Calculated properties

We ran HISS on interstitial In near the a-Al2O3/a-InGa3Zn2O8 interface (2.8 Å into the amorphous InGa3Zn2O8 from interface 1, bonded to 6 O at charge +3, bonded to 1 Ga + 3 O at charge +1) (remark: one site in one model; shallow levels aren't counted; includes a wider rearrangement of the stack) and found that its q(EF = E_VBM), a-InGa3Zn2O8 is 3 e and its thermodynamically stable charge state for EF at the a-InGa3Zn2O8 CBM is 1 e.